First-principles data

According to PBEsol+DMFT, RhCu2Ga (No. 123) (uniaxial strain ∥ [110]: +1%) has a largest persistent d-electron local moment in the paramagnet of 0.034 Bohr magnetons, a max. instantaneous d moment of 1.121 Bohr magnetons and a mass enhancement m*/m of 1.055.

According to DFT-r2SCAN, Cs2Al2SeS3 (No. 6) (remark: doubtful) has a harmonic average of the effective mass of holes over crystal directions of 3.168 mₑ.

At the SG4 level, MgTaRu2 (No. 225) shows an average volume per atom of 14.9 Å³/atom.

At the DFT-r2SCAN level, Lu2ScInO (No. 123) (in the unit cell of Y2ScInO) shows a ⟨d_NN⟩ of 2.499 angstrom and a mean distance d_avg of the 2 nearest atoms from the Lu site of 2.402 angstrom.